Relaxed structures from a DFT study of Zn on Al's site near the interface of amorphous Al2O3 on amorphous InGaZnO4

They can include metastable forms and reference structures, such as a clean host or a free molecule. Learned potentials proposed many of the starting structures, and made any amorphous part.

A periodic cell (Al51Ga20In20O158Zn21, net moment 1 μB), relaxed in r2SCAN:
270
Lattice="11 0 0 0 11 0 0 0 25.6374" pbc="T T T"
O 7.705 9.614 0.179
O 0.354 9.981 0.218
O 5.495 6.947 0.323
In 2.534 3.907 0.398
Zn 3.48 0.581 0.657
Zn 6.617 10.995 0.73
Ga 5.597 5.222 1.042
O 8.943 5.281 1.044
O 5.8 3.232 1.132
In 3.569 7.447 1.055
In 9.466 9.193 1.066
In -0.001 6.212 1.246
O 1.434 7.774 1.155
O 3.748 5.285 1.421
Zn 10.948 2.997 1.506
O 0.173 1.083 1.634
O 2.977 2.224 1.632
O 8.994 3.107 1.567
O 3.364 9.854 1.56
Zn 1.498 9.678 1.821
O 0.781 4.514 2.276
O 5.731 0.313 2.41
O 9.634 7.538 2.536
Ga 5.85 2.152 2.557
O 8.808 10.585 2.568
O 6.372 5.604 2.809
Zn 8.395 5.85 2.944
O 4.326 7.732 3.044
Ga 10.378 0.343 3.103
Ga 2.852 2.081 3.44
Zn 8.894 2.934 3.542
O 0.417 9.772 3.474
In 4.256 9.917 3.472
O 7.25 2.061 3.727
O 1.058 6.776 3.7
O 4.623 2.71 3.862
Zn 4.96 4.738 3.93
Ga 1.323 4.921 3.999
Ga 10.722 8.021 3.969
O 2.874 0.397 4.119
O 9.31 4.633 4.247
Zn 2.885 7.165 4.234
In 7.374 10.935 4.16
In 6.013 7.357 4.311
O 1.689 3.062 4.426
O 10.142 1.539 4.479
O 6.002 9.422 4.483
O 3.199 5.248 4.578
O 7.901 6.947 5.022
Zn 1.605 10.226 5.036
O 2.966 8.871 5.106
Ga 5.649 2.471 5.53
O 6.157 4.256 5.49
O 8.754 10.115 5.532
Zn 0.132 2.996 5.69
O 10.634 8.168 5.766
O 6.56 0.958 5.923
O 0.823 4.958 5.903
In 8.247 5.034 5.967
O 5.043 6.863 6.14
In 2.769 4.091 6.387
In 9.77 0.603 6.502
O 4.092 2.355 6.592
In 8.652 8.279 6.619
Zn 0.265 6.585 6.745
O 0.827 10.788 6.729
In 3.858 8.338 6.932
O 9.685 2.676 7.011
Zn 2.681 0.972 7.134
O 1.458 2.579 7.21
O 4.113 10.443 7.307
Zn 5.624 5.444 7.392
O 9.383 6.335 7.393
O 1.727 7.729 7.604
In 6.327 10.862 7.654
O 7.39 4.469 7.788
O 7.013 8.851 7.813
Ga 0.798 9.337 7.907
O 3.983 4.539 8.025
O 8.407 0.451 8.137
In 8.054 2.585 8.503
O 6.045 1.909 8.635
Ga 4.378 2.749 8.565
O 10.096 9.071 8.616
In 0.226 3.08 8.849
Zn 8.506 5.542 9.029
O 4.167 8.362 9.041
O 3.291 1.207 9.136
Ga 3.849 10.261 9.216
O 5.912 6.144 9.281
O 1.93 9.802 9.359
O 10.924 1.122 9.525
O 9.397 3.824 9.636
Zn 2.256 7.634 9.579
In 6.279 8.182 9.673
O 5.666 10.427 9.801
O 1.722 3.91 10.003
In 9.329 10.929 9.975
Ga 9.983 7.913 10.133
Zn 1.61 0.537 10.166
O 8.314 7.087 10.226
O 4.543 3.436 10.383
Ga 4.698 5.301 10.366
O 0.491 6.939 10.357
Zn 6.081 1.288 10.555
O 8.038 1.501 10.584
O 3.204 6.435 10.763
Ga 2.888 3.005 11.204
O 9.775 9.386 11.296
In 1.251 5.36 11.584
O 2.17 1.412 11.741
In 9.159 2.825 11.726
O 3.374 9.371 11.849
O 5.894 8.502 11.936
O 5.446 5.941 12.026
Zn 7.531 6.277 11.971
Ga 4.227 7.527 11.985
O 10.949 3.692 12.14
O 5.207 1.241 12.244
O 8.136 4.535 12.398
Zn 4.99 10.344 12.404
O 2.863 4.258 12.52
O 10.144 1.12 12.812
Ga 0.969 1.276 13.126
Ga 9.809 8.925 13.094
O 8.303 7.752 13.187
Ga 2.287 9.119 13.349
O 0.557 8.249 13.406
Zn 4.351 4.923 13.462
O 3.277 7.332 13.515
O 0.606 5.577 13.643
Ga 5.925 2.052 13.697
O 7.788 2.189 13.771
Ga 6.697 8.434 13.762
Al 0.006 3.971 13.891
O 5.88 3.854 14.01
O 6.251 10.192 14.04
O 1.519 10.745 13.964
Al 7.763 4.063 14.061
O 1.03 2.623 14.354
Al 0.663 6.954 14.646
O 9.502 9.919 14.582
In 9.297 1.053 14.812
O 9.489 3.83 14.826
O 7.477 5.573 15.032
O 3.123 9.219 15.103
O 5.755 7.603 15.209
Al 3.666 7.5 15.342
O 5.319 1.447 15.376
O 4.155 5.692 15.376
O 10.211 7.203 15.59
O 1.992 6.755 15.733
Al 1.962 10.408 15.72
Al 6.18 10.919 15.652
O 3.082 3.411 15.885
Al 5.853 5.662 15.851
Al 9.84 8.944 16.038
Al 1.413 2.529 16.126
Al 8.653 6.462 16.063
O 7.824 0.259 16.213
Al 2.5 5.068 16.16
O 2.247 0.998 16.314
O 8.203 8.224 16.349
O 10.552 1.863 16.434
O 0.712 4.264 16.417
O 0.464 9.615 16.406
Al 4.593 2.729 16.453
Al 9.857 3.562 16.683
O 5.765 4.065 16.795
O 5.533 9.742 16.766
Al 6.52 8.217 16.92
O 8.093 2.731 17.171
O 8.925 5.099 17.179
O 4.003 7.666 17.305
O 6.669 6.38 17.368
Al 7.324 4.232 17.615
O 2.708 10.119 17.652
Al 7.89 1.095 17.776
O 4.277 1.863 17.944
O 2.615 5.246 17.924
Al 4.212 9.326 17.856
O 1.531 2.522 18.116
Al 0.991 9.514 18.129
Al 2.609 1.004 18.176
Al 2.865 6.889 18.45
Al 1.142 4.305 18.503
O 10.256 3.447 18.55
O 1.424 7.878 18.614
O 10.213 9.023 18.612
O 6.487 0.489 18.665
O 9.322 0.747 18.743
Al 10.877 1.756 18.686
O 6.794 8.503 18.688
O 0.865 0.168 18.837
O 0.086 5.686 18.925
Al 7.219 6.814 19.121
O 7.525 4.576 19.327
Al 9.444 4.976 19.297
Al 10.707 7.373 19.305
O 8.937 6.768 19.365
Al 5.074 1.382 19.478
O 4.576 9.423 19.579
Al 9.46 10.242 19.663
Al 6.358 9.885 19.823
O 3.329 0.784 19.922
O 3.603 6.711 20.054
O 1.872 4.222 20.275
O 6.059 6.284 20.335
O 5.952 2.724 20.394
O 0.406 1.875 20.484
O 7.985 10.123 20.538
Al 0.949 0.161 20.723
Al 6.178 4.521 20.689
O 1.968 9.68 20.789
O 5.618 0.282 20.945
Al 2.973 5.389 21.015
O 0.106 7.411 21.031
Al 3.694 10.258 20.975
O 9.725 4.705 21.08
O 10.412 10.347 21.095
Al 4.986 7.451 21.179
Al 1.317 2.992 21.418
O 6.256 8.7 21.464
O 4.4 4.477 21.586
Al 6.561 1.616 21.706
Al 0.163 5.734 21.84
Al 1.663 8.133 21.767
O 3.628 8.45 21.996
O 1.947 6.297 22.114
O 8.232 2.151 22.201
O 7.134 4.676 22.237
Al 7.637 9.513 22.157
Al 8.744 3.897 22.304
O 2.696 2.395 22.404
O 0.989 0.392 22.543
O 0.614 4.021 22.611
Al 4.143 3.261 22.832
O 3.829 10.942 22.755
Al 10.621 10.178 22.865
O 5.138 6.677 22.988
O 9.11 9.011 23.006
O 7.107 0.036 23.109
O 5.571 2.216 23.087
Al 2.443 0.858 23.274
O 0.778 8.814 23.289
O 10.328 6.023 23.363
Al 6.555 5.76 23.542
Al 4.18 8.056 23.638
Al 5.33 10.915 23.698
Al 8.401 1.231 23.765
Al 9.416 7.417 23.801
O 9.261 3.79 24.039
O 7.741 6.946 24.022
O 9.943 0.452 24.154
Al 0.01 4.288 24.219
O 5.326 9.247 24.234
O 4.054 3.477 24.594
O 2.84 7.984 24.742
O 6.551 4.564 24.934
O 2.1 0.723 24.954
Al 5.706 2.66 24.979
Al 1.071 8.401 25.021
O 7.506 2.022 25.085
O 0.425 2.737 25.236
Zn 6.697 8.171 25.151
O 5.177 0.845 25.251
O 1.055 5.235 25.308
O 10.268 7.719 25.35
Al 0.36 0.858 25.41
Ga 8.226 3.789 25.602

A periodic cell (Al51Ga20In20O158Zn21, charge -1), relaxed in r2SCAN:
270
Lattice="11 0 0 0 11 0 0 0 25.6374" pbc="T T T"
O 7.695 9.619 0.213
O 0.306 9.944 0.239
Ga 8.317 3.869 0.303
O 5.397 6.958 0.322
In 2.595 3.908 0.516
Zn 6.934 0.293 0.626
Zn 3.57 0.539 0.654
Ga 5.655 5.221 0.971
O 9.035 5.408 1.096
In 3.525 7.428 1.07
In 9.435 9.128 1.08
O 5.674 3.138 1.222
In 10.991 6.172 1.205
O 1.403 7.753 1.152
O 3.807 5.268 1.534
O 2.984 2.144 1.65
O 9.05 2.741 1.599
Zn 10.957 2.919 1.641
O 3.349 9.823 1.58
O 0.357 0.994 1.744
Zn 1.484 9.674 1.844
O 0.901 4.473 2.226
O 5.848 0.225 2.381
Ga 5.798 2.05 2.595
O 9.663 7.581 2.563
O 8.828 10.585 2.573
O 6.405 5.604 2.789
Zn 8.444 5.833 2.926
Ga 10.389 0.318 3.135
O 4.317 7.708 3.061
Ga 2.839 2.011 3.448
Zn 8.834 2.894 3.499
O 0.441 9.75 3.521
In 4.303 9.877 3.457
O 1.062 6.733 3.722
O 7.161 2.078 3.84
Zn 4.925 4.686 3.778
O 4.586 2.67 3.894
Ga 1.35 4.882 3.987
Ga 10.753 8.008 3.991
O 2.941 0.354 4.184
In 7.374 10.895 4.152
O 9.332 4.566 4.257
Zn 2.893 7.127 4.255
In 6.023 7.294 4.29
O 1.671 3.014 4.407
O 10.124 1.5 4.521
O 6.017 9.366 4.513
O 3.211 5.205 4.58
O 7.922 6.917 5.014
O 2.971 8.823 5.136
Zn 1.639 10.195 5.054
Ga 5.725 2.457 5.484
O 6.138 4.276 5.468
O 8.758 10.071 5.53
Zn 0.123 2.966 5.666
O 10.655 8.136 5.797
O 0.845 4.908 5.911
In 8.234 5.004 5.938
O 6.589 0.921 5.96
O 5.068 6.839 6.144
In 2.807 4.043 6.369
In 9.777 0.553 6.503
O 4.16 2.34 6.603
In 8.652 8.239 6.602
Zn 0.268 6.528 6.738
O 0.832 10.751 6.739
In 3.882 8.297 6.938
Zn 2.746 0.939 7.092
O 9.738 2.627 7.061
O 1.505 2.526 7.186
Zn 5.629 5.378 7.34
O 4.139 10.401 7.32
O 9.379 6.3 7.392
O 1.736 7.67 7.617
In 6.343 10.831 7.67
O 7.404 4.409 7.77
O 7.032 8.825 7.823
Ga 0.802 9.279 7.881
O 3.987 4.516 8.052
O 8.427 0.416 8.156
In 8.076 2.549 8.514
Ga 4.401 2.711 8.558
O 10.108 9.042 8.622
O 6.066 1.876 8.669
In 0.236 3.046 8.79
Zn 8.497 5.508 9.012
O 3.314 1.168 9.124
O 4.181 8.321 9.056
Ga 3.858 10.219 9.223
O 5.931 6.102 9.251
O 1.937 9.758 9.344
O 10.927 1.127 9.568
O 9.424 3.814 9.646
Zn 2.24 7.595 9.576
In 6.29 8.139 9.657
O 5.672 10.39 9.834
O 1.689 3.88 10.007
In 9.344 10.916 9.995
Zn 1.63 0.516 10.106
Ga 9.976 7.884 10.12
O 8.306 7.056 10.226
Ga 4.676 5.275 10.296
O 4.53 3.41 10.388
O 0.476 6.905 10.371
Zn 6.1 1.27 10.568
O 8.055 1.498 10.595
O 3.19 6.394 10.754
Ga 2.875 2.986 11.194
O 9.755 9.351 11.291
In 1.199 5.305 11.585
O 2.186 1.371 11.704
In 9.21 2.835 11.703
O 3.381 9.344 11.823
O 5.893 8.471 11.948
O 5.431 5.913 11.99
Zn 7.521 6.255 11.955
Ga 4.219 7.491 11.961
O 5.204 1.214 12.247
O 10.987 3.63 12.253
O 8.13 4.513 12.377
Zn 5.004 10.316 12.355
O 2.83 4.216 12.539
O 10.121 1.046 12.752
Ga 0.943 1.241 13.04
Ga 9.805 8.92 13.085
O 8.304 7.737 13.203
Ga 2.299 9.106 13.327
Zn 4.353 4.886 13.41
O 0.558 8.26 13.4
O 3.272 7.341 13.505
O 0.57 5.593 13.616
Ga 5.916 2.025 13.698
Ga 6.69 8.428 13.745
O 7.77 2.16 13.757
O 1.533 10.731 13.926
O 5.874 3.835 14.004
Al 0.088 3.962 14.043
Al 7.762 4.034 14.033
O 6.239 10.176 14.059
O 1.012 2.48 14.349
Al 0.662 6.959 14.623
O 9.521 9.93 14.572
In 9.313 1.066 14.766
O 9.457 3.762 14.809
O 7.479 5.563 15
O 3.107 9.208 15.122
O 5.742 7.594 15.2
O 4.135 5.679 15.342
Al 3.646 7.486 15.33
O 5.317 1.439 15.394
O 10.22 7.225 15.58
O 1.981 6.747 15.723
Al 1.94 10.413 15.67
Al 6.176 10.911 15.668
Al 5.84 5.659 15.796
O 3.083 3.386 15.856
Al 8.654 6.48 16.012
Al 9.853 8.963 16.025
Al 1.427 2.497 16.1
O 0.675 4.25 16.074
Al 2.461 5.037 16.104
O 7.835 0.275 16.192
O 2.26 0.965 16.344
O 8.204 8.241 16.316
Al 4.598 2.739 16.448
O 0.47 9.649 16.418
O 10.546 1.854 16.481
Al 9.849 3.575 16.641
O 5.76 4.081 16.766
O 5.513 9.729 16.791
Al 6.525 8.207 16.88
O 8.941 5.132 17.141
O 8.098 2.786 17.163
O 6.67 6.384 17.322
O 3.966 7.623 17.318
Al 7.317 4.297 17.574
Al 7.923 1.147 17.725
O 2.752 10.124 17.766
O 2.529 5.205 17.88
Al 4.211 9.255 17.9
O 4.282 1.929 17.97
O 1.544 2.587 18.069
Al 2.628 1.024 18.184
Al 0.999 9.566 18.151
Al 2.755 6.856 18.397
O 10.295 3.5 18.489
O 6.485 0.548 18.566
Al 10.869 1.789 18.622
O 1.367 7.899 18.552
O 6.792 8.517 18.646
O 10.208 9.088 18.637
Al 1.155 4.301 18.666
O 0.863 0.238 18.808
O 9.294 0.79 18.769
O 0.095 5.723 18.888
Al 7.196 6.799 19.091
O 7.491 4.674 19.282
Al 9.446 5.013 19.25
O 8.924 6.802 19.322
Al 10.682 7.411 19.277
Al 5.098 1.466 19.507
Al 6.404 10.041 19.616
O 4.659 9.271 19.689
Al 9.432 10.278 19.69
O 3.357 0.807 19.917
O 3.432 6.762 20.04
O 5.91 6.328 20.221
O 0.444 1.963 20.433
O 6.025 2.734 20.434
O 1.85 4.288 20.375
O 7.927 10.021 20.506
Al 0.927 0.243 20.703
Al 6.154 4.548 20.683
O 1.921 9.741 20.716
O 5.649 0.273 20.841
Al 4.829 7.63 20.943
O 9.783 4.7 20.98
O 0.075 7.462 21.005
Al 3.676 10.326 20.996
Al 2.964 5.464 21.128
O 10.364 10.487 21.117
Al 1.291 3.023 21.498
O 4.387 4.47 21.538
Al 1.594 8.22 21.744
Al 6.628 1.622 21.834
Al 0.087 5.778 21.836
O 6.516 8.246 21.752
O 3.594 8.609 21.947
O 7.188 5.029 22.123
O 1.858 6.366 22.178
Al 7.629 9.561 22.2
O 8.242 2.409 22.294
Al 8.813 4.31 22.441
O 1.032 0.498 22.497
O 2.689 2.518 22.517
O 3.873 0.062 22.716
O 0.512 4.046 22.67
Al 6.605 6.629 22.709
O 4.861 6.686 22.805
Al 4.187 3.371 22.913
Al 10.612 10.304 22.895
O 6.975 0.068 22.965
O 9.135 9.122 23.027
O 5.62 2.366 23.122
O 9.826 5.964 23.104
Al 2.476 0.92 23.3
O 0.78 8.921 23.26
Al 4.084 8.073 23.589
Al 5.331 10.915 23.742
Al 9.301 7.484 23.796
Al 8.75 1.803 23.905
O 7.606 7.152 24.019
O 10.05 0.604 24.183
O 9.344 3.601 24.214
O 5.241 9.236 24.206
Al 0.128 3.999 24.354
O 4.093 3.579 24.667
O 2.775 7.974 24.719
O 2.147 0.575 24.953
Al 5.79 2.733 25.04
Al 1.038 8.418 25
O 5.191 0.876 25.239
O 7.531 1.913 25.177
O 6.714 4.453 25.191
O 10.302 7.684 25.244
O 1.044 5.181 25.259
Zn 6.571 8.236 25.287
O 0.598 2.622 25.361
Al 0.453 0.782 25.516

A periodic cell (Al51Ga20In20O158Zn21, charge -1), relaxed in r2SCAN:
270
Lattice="11 0 0 0 11 0 0 0 25.6374" pbc="T T T"
Ga 8.282 3.73 0.208
O 7.703 9.68 0.199
O 0.298 9.917 0.221
O 5.423 6.971 0.3
In 2.519 3.902 0.458
Zn 6.854 0.292 0.639
Zn 3.536 0.525 0.632
Ga 5.603 5.248 1.022
O 8.899 5.32 1.015
In 10.892 6.136 1.129
In 3.507 7.429 1.071
O 1.366 7.706 1.128
In 9.428 9.122 1.057
O 5.846 3.259 1.16
O 3.75 5.276 1.443
O 3.062 2.184 1.617
O 9.025 2.67 1.581
Zn 10.925 2.894 1.61
O 3.333 9.814 1.565
O 0.367 0.975 1.72
Zn 1.465 9.64 1.82
O 0.828 4.479 2.197
O 5.798 0.308 2.347
O 9.633 7.521 2.519
Ga 5.791 2.136 2.555
O 8.826 10.556 2.58
O 6.36 5.62 2.801
Zn 8.399 5.779 2.868
O 4.311 7.711 3.046
Ga 10.391 0.308 3.112
Ga 2.835 2.031 3.414
In 4.275 9.898 3.441
Zn 8.84 2.885 3.479
O 0.423 9.723 3.494
O 1.067 6.74 3.719
O 7.143 2.106 3.82
O 4.582 2.706 3.865
Zn 4.95 4.721 3.897
Ga 1.327 4.891 3.953
Ga 10.723 7.978 3.953
O 2.904 0.37 4.143
In 7.376 10.931 4.14
O 9.291 4.578 4.221
Zn 2.888 7.14 4.256
In 6.021 7.339 4.292
O 1.652 3.026 4.364
O 10.118 1.495 4.497
O 6.01 9.408 4.453
O 3.193 5.214 4.565
O 7.899 6.935 5.032
Zn 1.615 10.19 5.031
O 2.98 8.848 5.116
Ga 5.711 2.453 5.474
O 6.142 4.27 5.487
O 8.736 10.086 5.535
Zn 0.123 2.963 5.654
O 10.633 8.132 5.756
O 6.583 0.926 5.945
O 0.825 4.913 5.882
In 8.243 5.021 5.937
O 5.046 6.85 6.126
In 2.785 4.053 6.356
In 9.774 0.563 6.495
O 4.142 2.341 6.575
In 8.655 8.251 6.607
Zn 0.274 6.547 6.714
O 0.828 10.754 6.724
In 3.869 8.316 6.933
O 9.726 2.638 7.036
Zn 2.731 0.95 7.094
O 1.488 2.535 7.172
O 4.13 10.421 7.309
Zn 5.626 5.407 7.356
O 9.393 6.309 7.386
O 1.731 7.699 7.604
In 6.346 10.839 7.663
O 7.406 4.439 7.768
O 7.027 8.83 7.82
Ga 0.806 9.309 7.9
O 3.98 4.522 8.012
O 8.425 0.429 8.149
In 8.071 2.564 8.498
Ga 4.399 2.733 8.54
O 6.064 1.892 8.648
O 10.108 9.056 8.627
In 0.238 3.054 8.803
Zn 8.515 5.521 9.011
O 4.178 8.345 9.044
O 3.309 1.193 9.124
Ga 3.86 10.245 9.214
O 5.921 6.121 9.256
O 1.941 9.783 9.352
O 10.937 1.122 9.549
O 9.413 3.809 9.633
Zn 2.258 7.618 9.573
In 6.288 8.157 9.667
O 5.674 10.41 9.811
O 1.71 3.898 9.989
In 9.347 10.918 9.983
Zn 1.631 0.528 10.146
Ga 9.986 7.901 10.137
O 8.32 7.066 10.224
Ga 4.703 5.291 10.344
O 4.546 3.427 10.367
O 0.497 6.933 10.37
Zn 6.095 1.279 10.556
O 8.054 1.489 10.594
O 3.21 6.423 10.757
Ga 2.89 3.001 11.18
O 9.776 9.371 11.306
In 1.249 5.347 11.579
O 2.184 1.405 11.727
In 9.184 2.828 11.71
O 3.386 9.365 11.844
O 5.905 8.492 11.941
O 5.452 5.932 12.009
Zn 7.538 6.271 11.968
Ga 4.234 7.518 11.978
O 5.221 1.235 12.244
O 10.963 3.691 12.162
O 8.148 4.53 12.391
Zn 5.007 10.336 12.39
O 2.868 4.248 12.506
O 10.156 1.112 12.807
Ga 0.982 1.275 13.11
Ga 9.817 8.923 13.107
O 8.312 7.748 13.194
Ga 2.301 9.118 13.348
O 0.569 8.256 13.415
Zn 4.353 4.916 13.452
O 3.288 7.333 13.512
O 0.615 5.587 13.644
Ga 5.936 2.051 13.695
O 7.797 2.189 13.776
Ga 6.705 8.435 13.763
Al 0.031 3.977 13.915
O 5.889 3.856 13.998
O 6.265 10.195 14.04
O 1.548 10.752 13.958
Al 7.775 4.063 14.054
O 1.047 2.611 14.347
O 9.518 9.92 14.596
Al 0.67 6.96 14.655
In 9.313 1.053 14.806
O 9.496 3.827 14.822
O 7.489 5.579 15.021
O 3.145 9.224 15.099
O 5.76 7.607 15.207
Al 3.677 7.505 15.343
O 5.327 1.452 15.377
O 4.162 5.698 15.369
O 10.22 7.213 15.603
O 2.005 6.766 15.736
Al 1.991 10.421 15.715
Al 6.192 10.924 15.653
Al 5.863 5.674 15.837
O 3.099 3.421 15.879
Al 1.433 2.538 16.117
Al 8.652 6.477 16.064
Al 9.858 8.956 16.066
O 7.835 0.274 16.209
Al 2.506 5.075 16.161
O 2.272 1.012 16.313
O 8.207 8.24 16.349
O 10.566 1.868 16.431
O 0.724 4.273 16.357
O 0.494 9.628 16.393
Al 4.606 2.737 16.453
Al 9.867 3.569 16.668
O 5.775 4.077 16.778
O 5.541 9.746 16.762
Al 6.528 8.225 16.927
O 8.098 2.749 17.183
O 8.93 5.107 17.171
O 4.011 7.669 17.322
O 6.679 6.391 17.352
Al 7.321 4.25 17.614
O 2.734 10.136 17.649
Al 7.896 1.109 17.773
O 2.619 5.25 17.929
Al 4.229 9.332 17.868
O 4.296 1.896 17.956
O 1.55 2.548 18.105
Al 1.016 9.537 18.118
Al 2.634 1.028 18.18
O 10.283 3.465 18.514
Al 1.145 4.319 18.521
Al 2.865 6.895 18.465
O 6.49 0.509 18.648
O 1.434 7.902 18.601
O 10.218 9.047 18.568
O 9.333 0.757 18.729
Al 10.886 1.768 18.662
O 6.777 8.506 18.695
O 0.882 0.189 18.817
O 0.09 5.721 18.839
Al 7.215 6.807 19.127
Al 9.454 5.006 19.235
O 7.513 4.654 19.313
O 8.944 6.802 19.329
Al 10.713 7.392 19.272
Al 5.105 1.427 19.5
O 4.577 9.454 19.592
Al 9.461 10.249 19.648
Al 6.357 9.911 19.833
O 3.341 0.817 19.927
O 3.551 6.736 20.097
O 1.826 4.258 20.314
O 6.032 6.322 20.342
O 5.98 2.782 20.407
O 0.409 1.886 20.457
O 7.992 10.127 20.522
Al 0.948 0.176 20.708
Al 6.206 4.567 20.736
O 1.967 9.697 20.765
O 5.664 0.348 20.936
O 9.773 4.689 20.967
O 0.115 7.419 20.998
Al 3.684 10.29 20.972
Al 2.939 5.415 21.07
O 10.415 10.357 21.078
Al 4.978 7.484 21.215
Al 1.268 3.002 21.434
O 6.235 8.758 21.484
O 4.377 4.506 21.614
Al 6.622 1.682 21.742
Al 0.088 5.746 21.826
Al 1.653 8.15 21.761
O 3.592 8.473 22.012
O 8.262 2.333 22.209
O 1.867 6.283 22.175
Al 7.617 9.603 22.172
O 7.17 4.807 22.276
Al 8.855 4.163 22.408
O 0.989 0.415 22.519
O 2.646 2.446 22.461
O 0.477 3.978 22.635
O 3.847 0.002 22.715
Al 4.121 3.295 22.861
Al 10.603 10.205 22.86
O 5.094 6.712 22.996
O 9.087 9.051 22.995
O 7.134 0.16 23.075
O 5.574 2.294 23.088
O 9.87 5.917 23.125
Al 2.44 0.857 23.276
O 0.766 8.833 23.263
Al 6.512 5.819 23.609
Al 4.16 8.104 23.658
Al 5.354 10.994 23.68
Al 8.537 1.498 23.781
Al 9.279 7.423 23.761
O 7.611 7.076 24.091
O 9.98 0.506 24.163
O 9.29 3.564 24.172
O 5.296 9.321 24.214
Al 0.053 3.964 24.307
O 4.034 3.52 24.621
O 2.81 7.994 24.746
O 2.122 0.573 24.944
Al 5.707 2.727 24.982
O 6.552 4.574 24.956
Al 1.033 8.376 24.995
O 7.473 1.998 25.14
O 5.17 0.907 25.228
O 0.98 5.151 25.215
O 10.261 7.666 25.237
O 0.557 2.599 25.334
Zn 6.603 8.289 25.25
Al 0.41 0.756 25.471
